First-principles data

With transition-state theory on r2SCAN+rVV10, we obtain for the reaction O-H* + MoCp2H2 → O-MoH(C5H5)2* + H2 (MoCp2H2 = bis(cyclopentadienyl)dihydridomolybdenum) on methylated amorphous SiO2 (a model of SiOCH), with 2.8 Si-CH3 and 1.4 OH per nm² (1.45 nm² cell, gas at 10 Pa) (remark: this method missed its lab check on sticking probabilities; one patch of a glass that a learned potential made; the slab may have a lower form; with estimated vibrations) a log10 of the net rate per site in s⁻¹ at 150 °C, for this reaction in the absence of competing ones of -13.9, a log10 of the net rate per site in s⁻¹ at 250 °C, for this reaction in the absence of competing ones of -11.4, a log10 of the net rate per site in s⁻¹ at 350 °C, for this reaction in the absence of competing ones of -9.7 and a log10 of the net rate per site in s⁻¹ at 450 °C, for this reaction in the absence of competing ones of -8.4.
With transition-state theory on ωB97M-V//r2SCAN+rVV10, we obtain for the reaction O-H* + HfCp2Cl2 → O-Hf(C5H5)Cl2* + CpH (HfCp2Cl2 = dichlorobis(cyclopentadienyl)hafnium) at a full inhibitor layer of bis(dimethylamino)dimethylsilane (bound by SiMe2(NMe2)2 + H* → SiC4H12N* + C2H7N; 1.7 per nm²) on amorphous HfO2 with 6.7 OH per nm² (1.19 nm² cell, gas at 10 Pa) (remark: not checked against measurements; from a constrained structure, not a true saddle; includes a rearrangement of the surface; one patch of a glass that a learned potential made; with estimated vibrations) a log10 of the net rate per site in s⁻¹ at 150 °C, for this reaction in the absence of competing ones of -22.2, a log10 of the net rate per site in s⁻¹ at 250 °C, for this reaction in the absence of competing ones of -18.4 and a log10 of the net rate per site in s⁻¹ at 350 °C, for this reaction in the absence of competing ones of -15.8.
With transition-state theory on HSE06-D3(BJ)//r2SCAN+rVV10, we obtain for the reaction aniline → NHPh* + H* (by N-H scission, opening one of the surface's Si-N bonds) on β-Si3N4(0001) with 6.0 Cl and 6.0 NH per nm² (1.50 nm² cell, gas at 10 Pa) (remark: r2SCAN+rVV10 missed its lab check on sticking probabilities; a higher saddle may lie on the way; the product can fall back, so it assumes a further step that takes 1 s; with estimated vibrations) a log10 of the net rate per site in s⁻¹ at 150 °C, for this reaction in the absence of competing ones of -30.0, a log10 of the net rate per site in s⁻¹ at 250 °C, for this reaction in the absence of competing ones of -24.8, a log10 of the net rate per site in s⁻¹ at 350 °C, for this reaction in the absence of competing ones of -22.8 and a log10 of the net rate per site in s⁻¹ at 450 °C, for this reaction in the absence of competing ones of -21.6.
Calculations on the reaction O-H* + Ru(tmm)(CO)3 → O-Ru(CO)3(tmm·H)* (Ru(tmm)(CO)3 = tricarbonyl(trimethylenemethane)ruthenium) at a full inhibitor layer of (dimethylamino)trimethylsilane (bound by SiMe3(NMe2) + H* → SiC3H9* + C2H7N; 3.4 per nm²) on amorphous InGaZnO<sub>4</sub> surface with an OH density of 6.9 nm⁻² (10 Pa gas pressure, 1.16 nm² cell) with transition-state theory on optB88-vdW//r2SCAN+rVV10 (remark: not checked against measurements; a surface atom is drawn up, over an unknown barrier; from a constrained structure, not a true saddle; one patch of a glass that a learned potential made; the final products' energy is unknown; the slab has a lower form; with estimated vibrations) yield a log10 of the net rate per site in s⁻¹ at 150 °C, for this reaction in the absence of competing ones of -33.2, a log10 of the net rate per site in s⁻¹ at 250 °C, for this reaction in the absence of competing ones of -27.0 and a log10 of the net rate per site in s⁻¹ at 350 °C, for this reaction in the absence of competing ones of -22.8.
With transition-state theory on rev-vdW-DF2//r2SCAN+rVV10, we obtain for the reaction Mo(PhEt)2 → C16H19Mo* + H* (by C-H scission; Mo(PhEt)2 = bis(ethylbenzene)molybdenum) at a full inhibitor layer of butanal (bound by butanal → C4H7O* + ½ H2; 4.0 per nm²), less one molecule per cell, on clean W(110) surface (10 Pa gas pressure, 1.48 nm² cell) (remark: not checked against measurements; assumes that the H is carried off; with estimated vibrations) a log10 of the net rate per site in s⁻¹ at 150 °C, for this reaction in the absence of competing ones of 2.6, a log10 of the net rate per site in s⁻¹ at 250 °C, for this reaction in the absence of competing ones of 1.5 and a log10 of the net rate per site in s⁻¹ at 350 °C, for this reaction in the absence of competing ones of 0.9.
Calculations on the reaction Hf(MeCp)2Me(OMe) → Hf(MeCp)2(OMe)* + Me* (opening one of the surface's Si-Si bonds; Hf(MeCp)2Me(OMe) = methoxo(methyl)bis(methylcyclopentadienyl)hafnium) on dimerized Si(100)-(2×1) surface saturated with one H atom per dimer atom (10 Pa gas pressure, 1.18 nm² cell) with transition-state theory on ωB97M-V//r2SCAN+rVV10 (remark: r2SCAN+rVV10 missed its lab check on sticking probabilities; from a constrained structure, not a true saddle; the product can fall back, so it assumes a further step that takes 1 s; with estimated vibrations) yield a log10 of the net rate per site in s⁻¹ at 150 °C, for this reaction in the absence of competing ones of -10.8, a log10 of the net rate per site in s⁻¹ at 250 °C, for this reaction in the absence of competing ones of -9.1, a log10 of the net rate per site in s⁻¹ at 350 °C, for this reaction in the absence of competing ones of -8.3 and a log10 of the net rate per site in s⁻¹ at 450 °C, for this reaction in the absence of competing ones of -9.0.
With transition-state theory on optB88-vdW//r2SCAN+rVV10, we obtain for the reaction Ge-H* + HfCl4 → Ge-Cl* + HfHCl3 on Si<sub>0.5</sub>Ge<sub>0.5</sub>(100)-(2×1):H (1 H per dimer atom) (10 Pa gas pressure, 1.22 nm² cell) (remark: r2SCAN+rVV10 missed its lab check on sticking probabilities; one random arrangement of the alloy; with estimated vibrations) a log10 of the net rate per site in s⁻¹ at 150 °C, for this reaction in the absence of competing ones of -9.0, a log10 of the net rate per site in s⁻¹ at 250 °C, for this reaction in the absence of competing ones of -6.5, a log10 of the net rate per site in s⁻¹ at 350 °C, for this reaction in the absence of competing ones of -5.0 and a log10 of the net rate per site in s⁻¹ at 450 °C, for this reaction in the absence of competing ones of -4.1.
Calculations on the reaction N-H* + Ru(C6H6)(chd) → N-Ru(chd)(C6H6·H)* (Ru(C6H6)(chd) = (benzene)(1,3-cyclohexadiene)ruthenium) on AlN(0001) with three NH<sub>2</sub> and one NH<sub>3</sub> per four surface Al atoms (10 Pa gas pressure, 1.00 nm² cell) with transition-state theory on r2SCAN+rVV10 (remark: this method missed its lab check on sticking probabilities; a higher saddle may lie on the way; a lower path may exist; the polar slab has an unscreened field; the product can fall back, so it assumes a further step that takes 1 s; with estimated vibrations) yield a log10 of the net rate per site in s⁻¹ at 150 °C, for this reaction in the absence of competing ones of -40.1, a log10 of the net rate per site in s⁻¹ at 250 °C, for this reaction in the absence of competing ones of -35.3, a log10 of the net rate per site in s⁻¹ at 350 °C, for this reaction in the absence of competing ones of -32.1 and a log10 of the net rate per site in s⁻¹ at 450 °C, for this reaction in the absence of competing ones of -29.7.
Calculations on the reaction O-[C5H13O2Si]* + MoO2Cl2 → O-MoOCl2(O[C5H13O2Si])* at a full inhibitor layer of trimethoxy(propyl)silane (bound by Si(nPr)(OMe)3 + H* → SiC5H13O2* + CH4O; 1.6 per nm²) on amorphous Ta<sub>2</sub>O<sub>5</sub> surface with an OH density of 4.7 nm⁻² (10 Pa gas pressure, 1.27 nm² cell) with transition-state theory on optB88-vdW//r2SCAN+rVV10 (remark: not checked against measurements; one patch of a glass that a learned potential made; the product can fall back, so it assumes a further step that takes 1 s; the slab has a lower form; with estimated vibrations) yield a log10 of the net rate per site in s⁻¹ at 250 °C, for this reaction in the absence of competing ones of -6.8, a log10 of the net rate per site in s⁻¹ at 400 °C, for this reaction in the absence of competing ones of -8.4 and a log10 of the net rate per site in s⁻¹ at 550 °C, for this reaction in the absence of competing ones of -9.4.
With transition-state theory on optB88-vdW//r2SCAN+rVV10, we obtain for the reaction Mo(CO)6 → Mo(CO)5* + CO at a full inhibitor layer of iodoethane (bound by EtI + H* → C2H5* + HI; 4.5 per nm²), less one molecule per cell, on amorphous Al<sub>2</sub>O<sub>3</sub> surface with an OH density of 7.2 nm⁻² (10 Pa gas pressure, 1.11 nm² cell) (remark: not checked against measurements; an unconfirmed saddle; one patch of a glass that a learned potential made; the separated products may be too high; the slab has a lower form; with estimated vibrations) a log10 of the net rate per site in s⁻¹ at 150 °C, for this reaction in the absence of competing ones of -8.2, a log10 of the net rate per site in s⁻¹ at 250 °C, for this reaction in the absence of competing ones of -6.7 and a log10 of the net rate per site in s⁻¹ at 350 °C, for this reaction in the absence of competing ones of -5.7.
Calculations on the reaction Ta(NtBu)(NMe2)3 → Ta(NtBu)(NMe2)2* + NMe2* (Ta(NtBu)(NMe2)3 = (tert-butylimido)tris(dimethylamido)tantalum) on clean Mo(110) surface (10 Pa gas pressure, 1.12 nm² cell) with transition-state theory on optB88-vdW//r2SCAN+rVV10 (remark: r2SCAN+rVV10 missed its lab check on sticking probabilities; the product can fall back, so it assumes a further step that takes 1 s) yield a log10 of the net rate per site in s⁻¹ at 150 °C, for this reaction in the absence of competing ones of 4.1, a log10 of the net rate per site in s⁻¹ at 250 °C, for this reaction in the absence of competing ones of 3.9, a log10 of the net rate per site in s⁻¹ at 350 °C, for this reaction in the absence of competing ones of 3.6 and a log10 of the net rate per site in s⁻¹ at 450 °C, for this reaction in the absence of competing ones of 3.3.
Calculations on the reaction Ru(tmm)(CO)3 → Ru(tmm)(CO)2* + CO* (Ru(tmm)(CO)3 = tricarbonyl(trimethylenemethane)ruthenium) at a full inhibitor layer of CF3COOH (bound by CF3COOH → C2O2F3* + ½ H2; 6.3 per nm²) on clean Ru(0001) surface (10 Pa gas pressure, 1.57 nm² cell) with transition-state theory on optB88-vdW//r2SCAN+rVV10 (remark: not checked against measurements; a structure isn't fully relaxed; a surface atom is drawn up, over an unknown barrier; from a constrained structure, not a true saddle; its electronic state is in doubt; other bonds change too; the final products' energy is unknown; the inhibitors move aside, over an unknown barrier; the top may be a constrained point on the way into the layer; with estimated vibrations) yield a log10 of the net rate per site in s⁻¹ at 150 °C, for this reaction in the absence of competing ones of -64.8, a log10 of the net rate per site in s⁻¹ at 250 °C, for this reaction in the absence of competing ones of -52.6 and a log10 of the net rate per site in s⁻¹ at 350 °C, for this reaction in the absence of competing ones of -44.3.
With transition-state theory on r2SCAN+rVV10, we obtain for the reaction Hacac → acac* + H* (by O-H scission; Hacac = acetylacetone (enol)) on model of the native oxide film on cobalt, wurtzite CoO(0001) with bridging OH at a surface density of 5.7 nm⁻² (10 Pa gas pressure, 1.40 nm² cell) (remark: this method missed its lab check on sticking probabilities; a higher saddle may lie on the way; the product can fall back, so it assumes a further step that takes 1 s; the saddle may be that of another motion) a log10 of the net rate per site in s⁻¹ at 150 °C, for this reaction in the absence of competing ones of 4.4, a log10 of the net rate per site in s⁻¹ at 250 °C, for this reaction in the absence of competing ones of 3.3, a log10 of the net rate per site in s⁻¹ at 350 °C, for this reaction in the absence of competing ones of 0.6 and a log10 of the net rate per site in s⁻¹ at 450 °C, for this reaction in the absence of competing ones of -1.4.
Calculations on the reaction Ru(EtCp)2 → Ru(EtCp)* + EtCp* (Ru(EtCp)2 = bis(ethylcyclopentadienyl)ruthenium) at a full inhibitor layer of 3-hexyne (bound by hexyne → C6H9* + ½ H2; 2.7 per nm²) on clean Cu(111) surface (10 Pa gas pressure, 1.48 nm² cell) with transition-state theory on r2SCAN+rVV10 (remark: not checked against measurements; a surface atom is drawn up, over an unknown barrier; from a constrained structure, not a true saddle; the final products' energy is unknown; with estimated vibrations) yield a log10 of the net rate per site in s⁻¹ at 150 °C, for this reaction in the absence of competing ones of -39.7, a log10 of the net rate per site in s⁻¹ at 250 °C, for this reaction in the absence of competing ones of -32.2 and a log10 of the net rate per site in s⁻¹ at 350 °C, for this reaction in the absence of competing ones of -27.1.
With transition-state theory on rev-vdW-DF2//r2SCAN+rVV10, we obtain for the reaction O-H* + Ru(tmm)(CO)3 → O-Ru(CO)3(tmm·H)* (Ru(tmm)(CO)3 = tricarbonyl(trimethylenemethane)ruthenium) at a full inhibitor layer of acetic acid (bound by AcOH + OH* → C2H3O2* + H2O; 4.1 per nm²), less one molecule per cell, on amorphous TiO<sub>2</sub> surface with an OH density of 4.1 nm⁻² (10 Pa gas pressure, 1.46 nm² cell) (remark: not checked against measurements; one patch of a glass that a learned potential made; the product can fall back, so it assumes a further step that takes 1 s; with estimated vibrations) a log10 of the net rate per site in s⁻¹ at 150 °C, for this reaction in the absence of competing ones of -5.9, a log10 of the net rate per site in s⁻¹ at 250 °C, for this reaction in the absence of competing ones of -6.8 and a log10 of the net rate per site in s⁻¹ at 350 °C, for this reaction in the absence of competing ones of -7.9.
With transition-state theory on r2SCAN+rVV10, we obtain for the reaction RuCp2 → C10H9Ru* + H* (by C-H scission, and then H2O leaves to the gas, taking the surface's OH with it; RuCp2 = bis(cyclopentadienyl)ruthenium) on Cu2O(100) with 5.6 bridging OH per nm² (a model of copper's native oxide) (1.43 nm² cell, gas at 10 Pa) (remark: this method missed its lab check on sticking probabilities; a lower path may exist; an upper limit) a log10 of the net rate per site in s⁻¹ at 150 °C, for this reaction in the absence of competing ones of -6.4, a log10 of the net rate per site in s⁻¹ at 250 °C, for this reaction in the absence of competing ones of -5.2, a log10 of the net rate per site in s⁻¹ at 350 °C, for this reaction in the absence of competing ones of -4.3 and a log10 of the net rate per site in s⁻¹ at 450 °C, for this reaction in the absence of competing ones of -3.6.
Calculations on the reaction O-H* + HfCl4 → O-HfCl3* + HCl at a full inhibitor layer of 3-hexyne (bound by hexyne + H* → C6H11*; 2.7 per nm²), less one molecule per cell, on amorphous MoO3 with 4.1 OH per nm² (a model of molybdenum's native oxide) (1.46 nm² cell, gas at 10 Pa) with transition-state theory on HSE06-D3(BJ)//r2SCAN+rVV10 (remark: not checked against measurements; a surface atom is drawn up, over an unknown barrier; from a constrained structure, not a true saddle; one patch of a glass that a learned potential made; the products lie above the transition state; with estimated vibrations) yield a log10 of the net rate per site in s⁻¹ at 150 °C, for this reaction in the absence of competing ones of 3.9, a log10 of the net rate per site in s⁻¹ at 250 °C, for this reaction in the absence of competing ones of 3.7 and a log10 of the net rate per site in s⁻¹ at 350 °C, for this reaction in the absence of competing ones of 3.5.
With transition-state theory on rev-vdW-DF2//r2SCAN+rVV10, we obtain for the reaction Ru(dmbd)(CO)3 → C9H9O3Ru* + H* (by C-H scission; Ru(dmbd)(CO)3 = tricarbonyl(2,3-dimethylbutadiene)ruthenium) on amorphous WO3 with 4.1 OH per nm² (a model of tungsten's native oxide) (1.46 nm² cell, gas at 10 Pa) (remark: this method missed its lab check on sticking probabilities; one patch of a glass that a learned potential made; the product can fall back, so it assumes a further step that takes 1 s; with estimated vibrations) a log10 of the net rate per site in s⁻¹ at 150 °C, for this reaction in the absence of competing ones of -26.4, a log10 of the net rate per site in s⁻¹ at 250 °C, for this reaction in the absence of competing ones of -24.2, a log10 of the net rate per site in s⁻¹ at 350 °C, for this reaction in the absence of competing ones of -22.8 and a log10 of the net rate per site in s⁻¹ at 450 °C, for this reaction in the absence of competing ones of -21.7.
Calculations on the reaction Ge-H* + SiMe3(NMe2) → Ge-NMe2* + SiHMe3 (SiMe3(NMe2) = (dimethylamino)trimethylsilane) on dimerized Ge(100)-(2×1) surface saturated with one H atom per dimer atom (10 Pa gas pressure, 1.28 nm² cell) with transition-state theory on optB88-vdW//r2SCAN+rVV10 (remark: r2SCAN+rVV10 missed its lab check on sticking probabilities; with estimated vibrations) yield a log10 of the net rate per site in s⁻¹ at 150 °C, for this reaction in the absence of competing ones of -14.6, a log10 of the net rate per site in s⁻¹ at 250 °C, for this reaction in the absence of competing ones of -12.2, a log10 of the net rate per site in s⁻¹ at 350 °C, for this reaction in the absence of competing ones of -10.5 and a log10 of the net rate per site in s⁻¹ at 450 °C, for this reaction in the absence of competing ones of -9.3.
With transition-state theory on r2SCAN+rVV10, we obtain for the reaction N-H* + PH2(tBu) → N-PH2* + isobutane (PH2(tBu) = (tert-butyl)phosphine) on a-Si<sub>2</sub>N<sub>2</sub>O with NH<sub>2</sub>, OH and NH surface densities of 1.7, 3.4 and 3.4 nm⁻² (10 Pa gas pressure, 1.18 nm² cell) (remark: this method missed its lab check on sticking probabilities; its edge-sharing tetrahedra may be unusually reactive; one patch of a glass that a learned potential made; the slab has a lower form; with estimated vibrations) a log10 of the net rate per site in s⁻¹ at 150 °C, for this reaction in the absence of competing ones of -32.2, a log10 of the net rate per site in s⁻¹ at 250 °C, for this reaction in the absence of competing ones of -26.2, a log10 of the net rate per site in s⁻¹ at 350 °C, for this reaction in the absence of competing ones of -22.0 and a log10 of the net rate per site in s⁻¹ at 450 °C, for this reaction in the absence of competing ones of -19.0.
With transition-state theory on rev-vdW-DF2//r2SCAN+rVV10, we obtain for the reaction BuSH → SBu* + H* (by S-H scission; BuSH = butanethiol) on hydroxylated m-ZrO<sub>2</sub>(-111) surface (4.5 bridging OH/nm²) (10 Pa gas pressure, 1.33 nm² cell) (remark: this method missed its lab check on sticking probabilities; includes a rearrangement of the surface; the product can fall back, so it assumes a further step that takes 1 s) a log10 of the net rate per site in s⁻¹ at 150 °C, for this reaction in the absence of competing ones of -1.8, a log10 of the net rate per site in s⁻¹ at 250 °C, for this reaction in the absence of competing ones of -4.1, a log10 of the net rate per site in s⁻¹ at 350 °C, for this reaction in the absence of competing ones of -5.7 and a log10 of the net rate per site in s⁻¹ at 450 °C, for this reaction in the absence of competing ones of -6.9.
With transition-state theory on optB88-vdW//r2SCAN+rVV10, we obtain for the reaction Ta(NMe2)5 → Ta(NMe2)4* + NMe2* (Ta(NMe2)5 = pentakis(dimethylamido)tantalum) on clean Co(0001) surface (10 Pa gas pressure, 0.84 nm² cell) (remark: r2SCAN+rVV10 missed its lab check on sticking probabilities; crowded by its periodic images; the product can fall back, so it assumes a further step that takes 1 s; with estimated vibrations) a log10 of the net rate per site in s⁻¹ at 150 °C, for this reaction in the absence of competing ones of -3.7, a log10 of the net rate per site in s⁻¹ at 250 °C, for this reaction in the absence of competing ones of -4.0, a log10 of the net rate per site in s⁻¹ at 350 °C, for this reaction in the absence of competing ones of -5.9 and a log10 of the net rate per site in s⁻¹ at 450 °C, for this reaction in the absence of competing ones of -7.3.
Calculations on the reaction MoCp2H2 → MoH2(C5H5)* + C5H5* (MoCp2H2 = bis(cyclopentadienyl)dihydridomolybdenum) at a full inhibitor layer of acetylacetone (enol) (bound by Hacac → C5H7O2* + ½ H2; 3.4 per nm²), less one molecule per cell, on clean TiN (100) facet (10 Pa gas pressure, 1.78 nm² cell) with transition-state theory on optB88-vdW//r2SCAN+rVV10 (remark: not checked against measurements; a structure isn't fully relaxed; from a constrained structure, not a true saddle; its electronic state is in doubt; the final products' energy is unknown; with estimated vibrations) yield a log10 of the net rate per site in s⁻¹ at 150 °C, for this reaction in the absence of competing ones of -38.1, a log10 of the net rate per site in s⁻¹ at 250 °C, for this reaction in the absence of competing ones of -31.0 and a log10 of the net rate per site in s⁻¹ at 350 °C, for this reaction in the absence of competing ones of -26.1.